{"compound": "Na2AuBi", "space_group": "No. 63", "method": "DFT (r2SCAN)", "bulk modulus [GPa]": 26}
{"compound": "Hg2Cd2ZnSe5", "space_group": "I-4m2", "system": "interstitial Cu", "method": "the study of a defect (r2SCAN+rVV10, against HSE06's band edges)", "defect's formation energy in mid-gap, under the growth that favours it [eV]": 0.44, "interstitial's formation energy in mid-gap, from its element [eV]": 0.44}